Computed values

breakdown of SiFCH3 already adsorbed on Si/Ti-terminated Ti5Si3(0001) into CH3* and SiF* / harmonic transition-state theory on r2SCAN+rVV10//rev-vdW-DF2 (remark: the same calculation in rev-vdW-DF2 missed its lab check on barriers; run without spin, with rev-vdW-DF2's change with spin added; the program warned about an electronic state) / decadic logarithm of the forward rate coefficient in s⁻¹ at 200 °C -2.5 / decadic logarithm of the forward rate coefficient in s⁻¹ at 300 °C 0.5 / decadic logarithm of the forward rate coefficient in s⁻¹ at 400 °C 2.5 / log10 of the reverse reaction rate per site in s⁻¹ at unit coverages and 300 °C -1.9
amorphous indium-gallium oxide (3:1 In:Ga), O atom (bonded to 3 In at 2.12 to 2.21 Å), defect-free, melt-quenched sample 8 / r²SCAN (remark: such values missed their lab check; a learned potential made the glass; the sign means little, as η is near 1) / electric quadrupole coupling constant C_Q of the O-17 nucleus 1.98 MHz / electric field gradient asymmetry parameter 0.93